Calculations on an O atom (neighbours Ga at 1.90 Å (which has 5 O), Zn at 1.91 Å (5 O), In at 2.08 Å (5 O); 2.57 Å from the defect) at an O vacancy (charge +2; the missing O was bonded to 3 In and 1 Zn; nearest metals In at 2.4 Å, In at 2.5 Å, In at 2.6 Å, Zn at 2.8 Å and In at 3.5 Å) in amorphous In-Ga-Zn oxide (In:Ga:Zn = 3:1:2) (1 eV broadening, energy scale calibrated to ZnO's measured peak) with r2SCAN with a full core hole (remark: not checked against measurements; a learned potential made the glass) yield a maximum cross-section σ_max of the 1st of 3 O K-edge absorption peaks of 1.15 Mb, a X-ray absorption cross-section σ at the 2nd of 3 O K-edge peaks of 0.61 Mb and an O K-edge absorption cross section at the 3rd of 3 peaks of 0.49 Mb.

With r2SCAN with a full core hole, we obtain for an O atom (neighbours Zn at 1.90 Å (which has 4 O), Zn at 1.91 Å (4 O), In at 2.00 Å (4 O); 3.73 Å from the defect) at an O vacancy (charge +2; the missing O was bonded to 1 Ga and 2 Zn; nearest metals Ga at 1.8 Å, Zn at 2.6 Å, Zn at 3.0 Å, Zn at 3.3 Å and Zn at 3.5 Å) in amorphous In-Ga-Zn oxide (In:Ga:Zn = 1:3:6) (1 eV broadening, energy scale calibrated to ZnO's measured peak) (remark: not checked against measurements; a learned potential made the glass; includes a lasting rearrangement of the glass) a maximum cross-section σ_max of the 1st of 4 O K-edge absorption peaks of 1.03 Mb, a X-ray absorption cross-section σ at the 2nd of 4 O K-edge peaks of 1.03 Mb, an O K-edge absorption cross section at the 3rd of 4 peaks of 0.41 Mb and a cross section at the 4th of 4 maxima in the O K-edge XANES of 0.38 Mb.

Calculations on the mean spectrum of 32 random O atoms in amorphous In-Zn oxide (In:Zn = 1:1) (defect-free, 1 eV broadening, energy scale calibrated to ZnO's measured peak) with r2SCAN with a full core hole (remark: not checked against measurements; a learned potential made the glass) yield a maximum cross-section σ_max of the 1st of 2 O K-edge absorption peaks of 0.89 Mb and a X-ray absorption cross-section σ at the 2nd of 2 O K-edge peaks of 0.77 Mb.

Calculations on an O atom (neighbours Zn at 1.87 Å (which has 4 O), Zn at 1.92 Å (4 O), In at 2.12 Å (5 O); 3.22 Å from the defect) at an O vacancy (charge +2; the missing O was bonded to 1 In, 1 Ga and 2 Zn; nearest metals Zn at 2.4 Å, Zn at 2.4 Å, Ga at 2.6 Å, Zn at 3.3 Å and Ga at 3.4 Å) in amorphous oxide with a metal composition of In:Ga:Zn = 1:1:2 (spectral broadening 1 eV, measured ZnO peak used as the energy calibration standard) with r2SCAN with a full core hole (remark: not checked against measurements; a learned potential made the glass; includes a lasting rearrangement of the glass) yield a maximum cross-section σ_max of the 1st of 3 O K-edge absorption peaks of 0.81 Mb, a X-ray absorption cross-section σ at the 2nd of 3 O K-edge peaks of 0.80 Mb and an O K-edge absorption cross section at the 3rd of 3 peaks of 0.67 Mb.

With r2SCAN with half a core hole, we obtain for an O atom (of a hydroxyl; neighbours Zn at 2.08 Å (which has 4 O), In at 2.22 Å (6 O), In at 2.25 Å (6 O); H at 0.971 Å; 0.97 Å from the defect) at interstitial H (charge +1; as a hydroxyl; nearest metals In at 2.7 Å, Zn at 2.8 Å, In at 2.8 Å, In at 3.1 Å and In at 3.1 Å) in a-InGaZnO4 cooled at a rate of 270 × 10¹² K/s (spectral broadening 1 eV, measured ZnO peak used as the energy calibration standard) (remark: not checked against measurements; a learned potential made the glass; includes a lasting rearrangement of the glass) a maximum cross-section σ_max of the 1st of 2 O K-edge absorption peaks of 1.41 Mb and a X-ray absorption cross-section σ at the 2nd of 2 O K-edge peaks of 0.44 Mb.

Calculations on an O atom (neighbours Zn at 1.95 Å (which has 4 O), Zn at 2.01 Å (4 O), Zn at 2.01 Å (3 O), In at 2.08 Å (5 O); 2.77 Å from the defect) at an O vacancy (charge 0; the missing O was bonded to 1 In and 3 Zn; nearest metals Zn at 1.6 Å, Zn at 1.8 Å, In at 1.9 Å, Zn at 3.1 Å and Zn at 3.2 Å) in a-InZnO (In:Zn = 1:3) (spectral broadening 1 eV, measured ZnO peak used as the energy calibration standard) with LAK with a full core hole on r2SCAN geometries (remark: not checked against measurements; a learned potential made the glass; it may ionize in a larger cell) yield a maximum cross-section σ_max of the 1st of 4 O K-edge absorption peaks of 0.86 Mb, a X-ray absorption cross-section σ at the 2nd of 4 O K-edge peaks of 0.89 Mb, an O K-edge absorption cross section at the 3rd of 4 peaks of 0.42 Mb and a cross section at the 4th of 4 maxima in the O K-edge XANES of 0.51 Mb.

Calculations on an O atom (neighbours Ga at 1.95 Å (which has 5 O), Zn at 1.96 Å (4 O), Zn at 2.00 Å (4 O), In at 2.20 Å (5 O)) in amorphous oxide with a metal composition of In:Ga:Zn = 1:3:2 (quenched sample no. 3, free of defects, convolved with a 1 eV broadening function, energies calibrated on the observed peak of ZnO) with r2SCAN with half a core hole (remark: not checked against measurements; a learned potential made the glass) yield a maximum cross-section σ_max of the 1st of 3 O K-edge absorption peaks of 1.15 Mb, a X-ray absorption cross-section σ at the 2nd of 3 O K-edge peaks of 1.02 Mb and an O K-edge absorption cross section at the 3rd of 3 peaks of 0.96 Mb.

With r2SCAN with half a core hole, we obtain for an O atom (neighbours In at 2.15 Å (which has 5 O), In at 2.15 Å (5 O), In at 2.18 Å (5 O), In at 2.41 Å (5 O)) in In2O3 (amorphous) (quenched sample no. 2, free of defects, convolved with a 1 eV broadening function, energies calibrated on the observed peak of ZnO) (remark: not checked against measurements; a learned potential made the glass) a maximum cross-section σ_max of the 1st of 3 O K-edge absorption peaks of 1.32 Mb, a X-ray absorption cross-section σ at the 2nd of 3 O K-edge peaks of 0.83 Mb and an O K-edge absorption cross section at the 3rd of 3 peaks of 0.55 Mb.

With r2SCAN with half a core hole, we obtain for an O atom (neighbours Zn at 1.97 Å (which has 5 O), In at 2.04 Å (6 O), In at 2.15 Å (5 O), Zn at 2.41 Å (5 O)) in amorphous In-Ga-Zn oxide (In:Ga:Zn = 5:1:6) (defect-free, quenched sample 4, 1 eV broadening, energy scale calibrated to ZnO's measured peak) (remark: not checked against measurements; a learned potential made the glass) a maximum cross-section σ_max of the 1st of 4 O K-edge absorption peaks of 0.86 Mb, a X-ray absorption cross-section σ at the 2nd of 4 O K-edge peaks of 0.86 Mb, an O K-edge absorption cross section at the 3rd of 4 peaks of 0.90 Mb and a cross section at the 4th of 4 maxima in the O K-edge XANES of 0.53 Mb.

Calculations on an O atom (of a hydroxyl; neighbours Zn at 2.01 Å (which has 4 O), In at 2.22 Å (6 O), In at 2.37 Å (7 O); H at 0.967 Å; 0.97 Å from the defect) at interstitial H (charge +1; as a hydroxyl; nearest metals Zn at 2.3 Å, In at 2.6 Å, In at 2.7 Å, In at 2.9 Å and In at 2.9 Å) in amorphous oxide with a metal composition of In:Ga:Zn = 2:1:1 (spectral broadening 1 eV, measured ZnO peak used as the energy calibration standard) with r2SCAN with a full core hole (remark: not checked against measurements; a learned potential made the glass) yield a maximum cross-section σ_max of the 1st of 4 O K-edge absorption peaks of 1.36 Mb, a X-ray absorption cross-section σ at the 2nd of 4 O K-edge peaks of 0.90 Mb, an O K-edge absorption cross section at the 3rd of 4 peaks of 0.73 Mb and a cross section at the 4th of 4 maxima in the O K-edge XANES of 0.46 Mb.

With r2SCAN with half a core hole, we obtain for an O atom (neighbours In at 2.06 Å (which has 4 O), In at 2.20 Å (6 O), In at 2.20 Å (6 O), In at 2.42 Å (5 O); 2.83 Å from the defect) at an O vacancy (charge 0; the missing O was bonded to 2 In and 1 Ga; nearest metals Ga at 1.8 Å, In at 2.1 Å, In at 2.6 Å, In at 3.1 Å and In at 3.2 Å) in amorphous oxide with a metal composition of In:Ga:Zn = 10:1:1 (spectral broadening 1 eV, measured ZnO peak used as the energy calibration standard) (remark: not checked against measurements; a learned potential made the glass; it may ionize in a larger cell) a maximum cross-section σ_max of the 1st of 3 O K-edge absorption peaks of 1.44 Mb, a X-ray absorption cross-section σ at the 2nd of 3 O K-edge peaks of 0.72 Mb and an O K-edge absorption cross section at the 3rd of 3 peaks of 0.64 Mb.

With LAK with a full core hole on r2SCAN geometries, we obtain for an O atom (neighbours In at 2.03 Å (which has 6 O), In at 2.08 Å (6 O), Zn at 2.11 Å (5 O), In at 2.27 Å (6 O)) in amorphous oxide with a metal composition of In:Ga:Zn = 5:1:3 (quenched sample no. 2, free of defects, convolved with a 1 eV broadening function, energies calibrated on the observed peak of ZnO) (remark: not checked against measurements; a learned potential made the glass) a maximum cross-section σ_max of the 1st of 4 O K-edge absorption peaks of 1.01 Mb, a X-ray absorption cross-section σ at the 2nd of 4 O K-edge peaks of 0.75 Mb, an O K-edge absorption cross section at the 3rd of 4 peaks of 0.57 Mb and a cross section at the 4th of 4 maxima in the O K-edge XANES of 0.59 Mb.

Calculations on an O atom (neighbours Ga at 1.83 Å (which has 5 O), In at 2.09 Å (6 O), In at 2.24 Å (6 O)) in a-InGaO (In:Ga = 1:1) (quenched sample no. 4, free of defects, convolved with a 1 eV broadening function, energies calibrated on the observed peak of ZnO) with r2SCAN with half a core hole (remark: not checked against measurements; a learned potential made the glass) yield a maximum cross-section σ_max of the 1st of 3 O K-edge absorption peaks of 0.89 Mb, a X-ray absorption cross-section σ at the 2nd of 3 O K-edge peaks of 1.01 Mb and an O K-edge absorption cross section at the 3rd of 3 peaks of 0.45 Mb.

Calculations on an O atom (of a hydroxyl; neighbours Zn at 2.02 Å (which has 5 O), Zn at 2.19 Å (4 O), In at 2.21 Å (5 O); H at 0.978 Å; 0.98 Å from the defect) at interstitial H (charge +1; as a hydroxyl; nearest metals Zn at 2.3 Å, Ga at 2.5 Å, In at 2.7 Å, Zn at 2.8 Å and Ga at 3.0 Å) in amorphous In-Ga-Zn oxide (In:Ga:Zn = 1:2:1) (1 eV broadening, energy scale calibrated to ZnO's measured peak) with LAK with a full core hole on r2SCAN geometries (remark: not checked against measurements; a learned potential made the glass; includes a lasting rearrangement of the glass) yield a maximum cross-section σ_max of the 1st of 2 O K-edge absorption peaks of 1.19 Mb and a X-ray absorption cross-section σ at the 2nd of 2 O K-edge peaks of 0.47 Mb.

With r2SCAN with a full core hole, we obtain for an O atom (neighbours Ga at 1.82 Å (which has 4 O), In at 2.06 Å (5 O), In at 2.22 Å (6 O)) in a-InGaO (In:Ga = 3:1) (quenched sample no. 4, free of defects, convolved with a 1 eV broadening function, energies calibrated on the observed peak of ZnO) (remark: not checked against measurements; a learned potential made the glass) a maximum cross-section σ_max of the 1st of 5 O K-edge absorption peaks of 1.04 Mb, a X-ray absorption cross-section σ at the 2nd of 5 O K-edge peaks of 0.67 Mb, an O K-edge absorption cross section at the 3rd of 5 peaks of 0.61 Mb, a cross section at the 4th of 5 maxima in the O K-edge XANES of 0.59 Mb and a cross section at the 5th of 5 maxima in the O K-edge XANES of 0.44 Mb.

Calculations on an O atom (neighbours Ga at 1.88 Å (which has 4 O), In at 2.10 Å (4 O), In at 2.12 Å (5 O); 2.56 Å from the defect) at an O vacancy (charge +2; the missing O was bonded to 3 In; nearest metals In at 2.6 Å, In at 2.6 Å, In at 2.7 Å, In at 3.1 Å and In at 3.5 Å) in amorphous oxide with a metal composition of In:Ga:Zn = 3:1:1 (spectral broadening 1 eV, measured ZnO peak used as the energy calibration standard) with LAK with a full core hole on r2SCAN geometries (remark: not checked against measurements; a learned potential made the glass) yield a maximum cross-section σ_max of the 1st of 4 O K-edge absorption peaks of 0.95 Mb, a X-ray absorption cross-section σ at the 2nd of 4 O K-edge peaks of 0.65 Mb, an O K-edge absorption cross section at the 3rd of 4 peaks of 0.54 Mb and a cross section at the 4th of 4 maxima in the O K-edge XANES of 0.33 Mb.